{"compound": "MgHfPtZn", "space_group": "F-43m, no. 216", "system": "+0.75% (001) biaxial strain", "method": "optB86b-vdW", "average DOS within approximately ±0.2 eV of the Fermi level [states/eV per atom]": 0.464, "mean magnitude of the group velocity on the Fermi surface [10⁵ m/s]": 4.334, "total energy per atom referenced to zero strain [meV/atom]": 0.574, "⟨σ_∥⟩ (tension positive) [GPa]": 0.796}
{"compound": "ordered BaZn2AlSi0.5Ge0.5", "space_group": "Amm2, no. 38", "system": "-0.75% uniaxial strain parallel to [001]", "method": "DFT (PBEsol)", "average DOS within approximately ±0.2 eV of the Fermi level [states/eV per atom]": 0.367, "total energy per atom referenced to zero strain [meV/atom]": 0.268, "uniaxial stress σ (positive in tension) [GPa]": -0.573}
{"compound": "Ti3Pt", "space_group": "P63/mmc, no. 194", "method": "DFT-LDA", "average DOS within approximately ±0.2 eV of the Fermi level [states/eV per atom]": 1.340}
{"compound": "Pt3Ag", "space_group": "Cmmm, no. 65", "method": "r2SCAN meta-GGA", "average DOS within approximately ±0.2 eV of the Fermi level [states/eV per atom]": 0.809, "mean magnitude of the group velocity on the Fermi surface [10⁵ m/s]": 5.177}
{"compound": "RbHg4P2Bi", "space_group": "R-3m, no. 166", "method": "SOGGA", "average DOS within approximately ±0.2 eV of the Fermi level [states/eV per atom]": 0.185}
{"compound": "hexagonal molybdenum monophosphide", "method": "OFR2", "average DOS within approximately ±0.2 eV of the Fermi level [states/eV per atom]": 0.396, "mean magnitude of the group velocity on the Fermi surface [10⁵ m/s]": 6.082}
{"compound": "HfWCu4", "space_group": "F-43m, no. 216", "method": "DFT-LDA", "average DOS within approximately ±0.2 eV of the Fermi level [states/eV per atom]": 1.303, "highest spin moment of any atom [Bohr magnetons]": 0.000}
{"compound": "NbRu2", "space_group": "Fd-3m", "method": "SCAN", "average DOS within approximately ±0.2 eV of the Fermi level [states/eV per atom]": 1.121}
{"compound": "YGe3", "space_group": "Cmcm, no. 63", "method": "r2SCAN meta-GGA", "average DOS within approximately ±0.2 eV of the Fermi level [states/eV per atom]": 0.292}
{"compound": "VCo2Zn", "space_group": "Fm-3m", "method": "r2SCAN+SOC", "average DOS within approximately ±0.2 eV of the Fermi level [states/eV per atom]": 0.520, "highest spin moment of any atom [Bohr magnetons]": 0.880, "largest single-atom μ_orb (magnitude) [Bohr magnetons]": 0.020}
{"compound": "Ni2Cu2Ge", "space_group": "P-3m1, no. 164", "system": "in the unit cell of Ni2Zn2Ge", "method": "DFT (PBEsol)", "average DOS within approximately ±0.2 eV of the Fermi level [states/eV per atom]": 0.581, "direction-averaged Drude plasma frequency [eV]": 5.816, "ab-plane unscreened plasma frequency [eV]": 6.014, "ħω_p,c [eV]": 5.397, "mean ρ_0 × λ over crystal directions [10⁻¹⁶ Ω m²]": 8.219, "(ρλ)_ab [10⁻¹⁶ Ω m²]": 7.844}
{"compound": "CaNiAg", "space_group": "Imma, no. 74", "method": "HSE06 hybrid DFT", "average DOS within approximately ±0.2 eV of the Fermi level [states/eV per atom]": 0.336}
{"compound": "V5Ge", "space_group": "Cmmm, no. 65", "system": "P = 5 GPa", "method": "HSE06 hybrid DFT", "average DOS within approximately ±0.2 eV of the Fermi level [states/eV per atom]": 0.504}
{"compound": "TiPtPd", "space_group": "P4/nmm, no. 129", "method": "vdW-DF2", "average DOS within approximately ±0.2 eV of the Fermi level [states/eV per atom]": 0.625}
{"compound": "ReGe", "space_group": "P213, no. 198", "system": "in the unit cell of ReSi", "method": "DFT (PBEsol)", "average DOS within approximately ±0.2 eV of the Fermi level [states/eV per atom]": 0.644}
{"compound": "InAl2Sn", "space_group": "Fm-3m, no. 225", "method": "AM05", "remark": "doubtful", "average DOS within approximately ±0.2 eV of the Fermi level [states/eV per atom]": 0.446, "mean magnitude of the group velocity on the Fermi surface [10⁵ m/s]": 12.18}
{"compound": "NiCo2SiGe", "space_group": "P-6m2, no. 187", "method": "AM05", "average DOS within approximately ±0.2 eV of the Fermi level [states/eV per atom]": 0.898}
{"compound": "ZnPbPAs", "space_group": "R3m, no. 160", "system": "in the unit cell of ZnSnPAs", "method": "v2-sregTM", "average DOS within approximately ±0.2 eV of the Fermi level [states/eV per atom]": 0.062}
{"compound": "SrMgAl4", "space_group": "P6/mmm, no. 191", "system": "-2% uniaxial strain parallel to [11-20]", "method": "DFT (PBEsol)", "average DOS within approximately ±0.2 eV of the Fermi level [states/eV per atom]": 0.491}
{"compound": "ZrHfMo", "space_group": "P3m1, no. 156", "method": "DFT-LDA", "average DOS within approximately ±0.2 eV of the Fermi level [states/eV per atom]": 1.020}
{"compound": "HfNbCSi", "space_group": "Pmn21, no. 31", "method": "optB88-vdW", "average DOS within approximately ±0.2 eV of the Fermi level [states/eV per atom]": 0.514}
{"compound": "FeAl2Si", "space_group": "P63/mmc, no. 194", "method": "WC", "average DOS within approximately ±0.2 eV of the Fermi level [states/eV per atom]": 0.362}
{"compound": "TaZrB4", "space_group": "P6/mmm, no. 191", "method": "DFT-LDA", "average DOS within approximately ±0.2 eV of the Fermi level [states/eV per atom]": 0.212}
{"compound": "ordered Zr0.5Ti0.5SeTe", "space_group": "P3m1, no. 156", "method": "HSE06+D3(BJ)", "average DOS within approximately ±0.2 eV of the Fermi level [states/eV per atom]": 0.206, "modulus of rigidity (Hill average) [GPa]": 28.89, "Young's modulus (Voigt–Reuss–Hill average) [GPa]": 69.54, "C11 [GPa]": 96.76, "C12 [GPa]": 18.35, "C13 [GPa]": 18.65}
{"compound": "Ti2Cr", "space_group": "Cmcm, no. 63", "system": "P = 8 GPa", "method": "AM05", "average DOS within approximately ±0.2 eV of the Fermi level [states/eV per atom]": 1.375}
{"compound": "PtRh", "space_group": "Pmmn, no. 59", "method": "DFT (PBEsol)", "average DOS within approximately ±0.2 eV of the Fermi level [states/eV per atom]": 1.647, "direction-averaged Drude plasma frequency [eV]": 7.685, "mean ρ_0 × λ over crystal directions [10⁻¹⁶ Ω m²]": 4.016}
{"compound": "IrPt3", "space_group": "P4/mmm, no. 123", "method": "PBEsol+SOC", "average DOS within approximately ±0.2 eV of the Fermi level [states/eV per atom]": 1.547}
{"compound": "Sc3PdAl3Si2", "space_group": "P-62m", "method": "vdW-DF2", "average DOS within approximately ±0.2 eV of the Fermi level [states/eV per atom]": 0.482}
{"compound": "YPt2Ag", "space_group": "I4/mmm, no. 139", "method": "M06-SX", "average DOS within approximately ±0.2 eV of the Fermi level [states/eV per atom]": 0.207, "mean magnitude of the group velocity on the Fermi surface [10⁵ m/s]": 9.735}
{"compound": "Nb2MoRu", "space_group": "Fm-3m", "method": "r2SCAN+rVV10+SOC", "average DOS within approximately ±0.2 eV of the Fermi level [states/eV per atom]": 0.445, "mean magnitude of the group velocity on the Fermi surface [10⁵ m/s]": 4.184}
{"compound": "Zr2TiAu", "space_group": "P4/mmm", "system": "-0.8% biaxial strain in the (100) plane", "method": "r2SCAN meta-GGA", "average DOS within approximately ±0.2 eV of the Fermi level [states/eV per atom]": 0.857, "mean magnitude of the group velocity on the Fermi surface [10⁵ m/s]": 2.684, "total energy per atom referenced to zero strain [meV/atom]": 1.543, "⟨σ_∥⟩ (tension positive) [GPa]": -1.493}
{"compound": "Sc3CuGa5", "space_group": "P-62m, no. 189", "method": "r2SCAN meta-GGA", "average DOS within approximately ±0.2 eV of the Fermi level [states/eV per atom]": 0.420}